Calculated properties

r2SCAN ΔSCF gives a Zn atom (neighbours O at 1.88, 1.91 and 2.00 Å; nearest metal Zn at 3.10 Å; 2.26 Å from the defect) at an O vacancy (charge +2; the missing O was bonded to 1 Ga and 2 Zn; nearest metals Zn at 2.3 Å, Ga at 2.3 Å, Ga at 3.0 Å, Zn at 3.2 Å and Ga at 3.8 Å) in low-density a-InGaZnO<sub>4</sub> (ρ = 5.53 g/cm³) (remark: not checked against measurements; a learned potential made the glass; includes a lasting rearrangement of the glass; without the cell's charged background, about 0.2 eV higher per unit of positive charge) a core-level Zn 2p binding-energy shift (relative to its element's mean in the defect-free film) of 1.04 eV.